Calculated properties

crystal & case & method & remark & result \\
\hline
H-capped (001) face of silicon with 2×1 periodicity & band of the Si-H stretch of SiH2 bonded to two Si (4 modes per cell) at the reacting site before the step H* + H* → H2(g) (with both atoms from the first of two neighbouring top atoms that aren't dimerised (SiH-H and SiH-H); each site atom also has an outer H), 2.4 nm² surface cell & rev-vdW-DF2 & - & average interatomic distance in the bonds that stretch 1.501 Å \\
Ga$_{2}$O$_{3}$ with an amorphous structure & Ga atom (bonded to 5 O at 1.86 to 2.03 Å), defect-free, melt-quenched sample 4 & HSE06 on r2SCAN geometries & such values missed their lab check; a learned potential made the glass & ⁷¹Ga quadrupole coupling constant (C_Q) 11.9 MHz \\
clean NiAl(110) surface after uptake of 1.1 I atoms/nm² & reaction I(g) → I(surface), 0.92 nm² supercell & r2SCAN+rVV10 & this method missed its lab check & average reaction energy from zero to this coverage -2.86 eV \\
gaseous BH2(SMe)⁺ & doublet, cation of: (methanethiolato)borane & ωB97X-D3(BJ) & - & distance from central B to ligand H 1.188 Å; r(B-S) 1.857 Å; H–B–H interatomic angle 127 °; H-B-S bond angle 116 ° \\